First-principles data

r²SCAN ΔSCF on r²SCAN+rVV10 geometries run on pristine MgO (100) facet, surface Mg atom (bonded to 5 O, and to O of the adsorbate; level with the adsorbate-free surface's top heavy atom; one of 2 alike) beside intact adsorbed CoCp(CO)2, at a coverage of 0.71/nm² (remark: its lab check passed, but had no case like this; its calibration, in a metal, may not carry over) finished: Mg 2p3/2 binding energy (referenced to the vacuum level of the adsorbate-free surface, calibrated to one measured line) = 53.77 eV